Computed values

Compound	Symmetry	Case	Functional	Result	experimental value
Ga2NP	P3m1	Si substituting for Ga (next to 1 N), 25% Si	DFT (PBE)	lattice constant a 3.575 Å; lattice constant c 5.747 Å; mean distance from the doped site to its nearest neighbour 1.749 Å; change in volume per atom -1.454 %	-
Pt	Fm-3m	Mn substituting for Pt, 1 in 27	DFT (PBEsol)	lattice constant a 3.910 Å; mean distance from the doped site to its 12 nearest neighbours 2.734 Å; change in volume per atom -0.468 %	-
ordered Hg<sub>0.375</sub>Zn<sub>0.625</sub>S	P3m1	Tl<sub>Hg</sub> (site 3 of 3), 1 out of 9	DFT (PBE)	lattice constant a 3.979 Å; lattice constant c 26.54 Å; mean distance from the doped site to its 4 nearest neighbours 2.697 Å; change in volume per atom 0.847 %	-
NiFe	C2/m	-	DFT (PBEsol)	lattice constant a 9.193 Å; lattice constant b 2.466 Å; lattice constant c 4.312 Å; density 8.807 g/cm³; mean distance to the nearest neighbour 2.463 Å; β of the conventional cell 117.9 °	NiFe (tetrataenite, P4/mmm): density = 8.275 g/cm³ (calculated from cell)